[r2SCAN+rVV10//rev-vdW-DF2] breakup of the adsorbed Rh(hfac)(CO) complex into surface-bound Rh(CO) and hfac fragments on the rhodium (100) surface, hfac: hexafluoroacetylacetonate (remark: the same calculation in rev-vdW-DF2 missed its lab check): activation barrier from the adsorbed reactant = 1.27 eV
[RPBE ΔSCF on r2SCAN+rVV10 geometries] bare Cu(111) slab, surface Cu atom (bonded to H and 9 Cu, and to Si of the adsorbate; 0.2 Å above the adsorbate-free surface's top heavy atom) beside the adsorbed product of the step SiH2* → SiH* + H* (earlier: SiH4 dissociates at its bond to H, then the fragment gives H to the face), adsorption density 1.14 nm⁻² (remark: its lab check passed, but had no case like this; the product may have lower forms): core-level Cu 2p3/2 binding energy (from the Fermi level, calibrated to one measured line) = 932.72 eV, core-level Cu 2p3/2 binding-energy shift (relative to the substrate's own line) = -0.09 eV